DFT results

1. Sc2SbAsSTe5, sheet: PBEsol (remark: doubtful) electron affinity 4.6 eV
2. monoclinic InGa$_{4}$As$_{5}$ (space group Cm, monoclinic), (010)-oriented surface, thickness t = 6.1 Å: r2SCAN+D3(BJ) electron affinity 4.6 eV
3. monoclinic Ca$_{2}$RhF$_{8}$ (space group C2/m, monoclinic), (001)-oriented surface, thickness t = 8.5 Å: HSE12s (remark: doubtful: this k-mesh is coarse for a metal) electron affinity 5.5 eV
4. Ga2GeS (space group I-42d), (110) surface, 15.8 Å film: HSE06 electron affinity 3.7 eV
5. triclinic scandium thiophosphate (ScPS$_{4}$) (space group P-1, triclinic), two-dimensional structure, 2 monolayers: r2SCAN+D3(BJ) electron affinity 4.5 eV
6. trigonal InGa$_{2}$AlP$_{4}$ (space group P3m1, trigonal), (11-20)-oriented surface, thickness t = 3.9 Å: r²SCAN electron affinity 3.7 eV
7. MgCdO2 (space group Pmmn), (010) surface, 6.7 Å film: r2SCAN+D3(BJ) electron affinity 3.2 eV
8. monoclinic FeAsTe (space group P2$_{1}$/c, monoclinic), (010)-oriented surface, thickness t = 12.1 Å: HSEsol electron affinity 4.5 eV